Computed values

- YZn2Ge2 [Cmcm]: GGA-PBEsol mean atomic volume 18 Å³ per atom
- P2Pt4Sb4Sr [Cc]: GGA-PBEsol mean atomic volume 22 Å³ per atom